Calculated properties

## Si$_{2}$Ta (space group C2/m, no. 12), at the lattice parameters of TaAs$_{2}$
SOGGA results
N(E) within ~0.2 eV of E$_{F}$: 0.598 states/eV per atom

## Al$_{2}$CoCuRu (space group P4mm, no. 99)
r2SCAN results
N(E) within ~0.2 eV of E$_{F}$: 0.661 states/eV per atom